Within DFT (LDA), tetragonal CrZrGe (space group No. 139) is found to have an average DOS within approximately ±0.4 eV of the Fermi level of 0.807 states/eV per atom.

tetragonal Ni₈Co (space group No. 139) was studied in WC, where its average DOS within approximately ±0.2 eV of the Fermi level equals 1.378 states/eV per atom, its spin polarisation of the electronic states near the Fermi level equals -75.59 % and its maximum local spin moment equals 1.797 μ_B.

Within r2SCAN+SOC, MgInAlTe4 (space group I-4) is found to have a V/N of 34.3 Å³ per atom.

Within DFT-PBEsol, tetragonal W₂SO₅ (space group No. 99) (+1.5% biaxial strain in the (110) plane) (remark: doubtful: it relaxed to a cell whose proportions differ from the given one's by over 8%) is found to have a total energy per atom referenced to zero strain of 4.922 meV atom⁻¹ and a direction-averaged in-plane stress σ_ip (positive for tension) of 2.851 GPa.

Within DFT-PBEsol, triclinic Ag₄C₂S₅O (space group No. 1) (remark: doubtful) is found to have an average electronic part of the relative permittivity of 7.617 and a long-wavelength index of refraction (isotropic average) of 2.760.

Pb2Cd2S3Te (space group Pm) was studied in MACE-MPA-0 (machine-learned potential) (remark: without LO-TO splitting), where its top zone-centre optical mode equals 244 1/cm.

Within PET-OMAD-S (machine-learned potential), trigonal RhLiCs₂Cl₆ (space group No. 164) is found to have a minimum optical phonon frequency ω_min at the Γ point (imaginary modes negative) of 40.26 1/cm.

Within rev-vdW-DF2, orthorhombic W₂Pd₂TiHf (space group No. 44) (+0.75% uniaxial strain along [010]) is found to have an average DOS within approximately ±0.2 eV of the Fermi level of 1.086 states/eV per atom, a total energy per atom referenced to zero strain of 0.864 meV atom⁻¹ and a uniaxial stress σ (positive in tension) of 1.891 GPa.

Cd2Hg2Se3Te (space group P3m1) was studied in DFT (LDA), where its V/N equals 28.8 Å³ per atom.

Within DFT-PBEsol, orthorhombic AgNiY₂ (space group No. 38) (+4.5% shear strain between [001] and [100]) is found to have an average DOS within approximately ±0.2 eV of the Fermi level of 0.668 states/eV per atom, an average v_F of 3.903 10⁵ m/s, a total energy per atom referenced to zero strain of 3.747 meV atom⁻¹ and a shear stress σ_s of 1.244 GPa.

Within DFT-PBEsol, trigonal HgPb₅S₆ (space group No. 164) is found to have an orientationally averaged effective hole mass (harmonic average) of 0.262 mₑ.

Within MACE-MPA-0 (machine-learned potential), rhombohedral Ba₃GeS₂O₃ (space group No. 160) is found to have a heat of formation of -2.13 eV/atom.

Within DFT (r2SCAN), monoclinic GeSi₇ (space group No. 8) is found to have a computed lowest direct band-gap energy E_dir of 1.089 eV.

LaAuGa (space group Imm2) was studied in vdW-DF-cx (remark: doubtful: it includes the strain energy of another functional's geometry), where its heat of formation equals -0.84 eV/atom.

monoclinic Nb₃Ge₅As (space group No. 5) was studied in PET-MAD-S 1.6 (machine-learned potential), where its V/N equals 16.2 Å³ per atom.

Within DFT-PBEsol, monoclinic CdSr₂PAs (space group No. 11) is found to have an electron effective mass m* of 0.38 mₑ.